Computed values

According to DFT-PBE, BaSrIn2O5 (space group Cm) has a mean distance from Ba to its 7 nearest neighbours of 2.778 Å and a mean distance from Sr to its 7 nearest neighbours of 2.712 Å.